First-principles data

formula  symmetry  case  method  remark  energy gap E_g at the strain of maximum r2SCAN stress [eV]
Si  Fd-3m  in biaxial tension in (110), equal strains in the plane, free along its normal  HSE06 on r2SCAN geometries  on a coarse k-mesh that may miss the band edges  0.23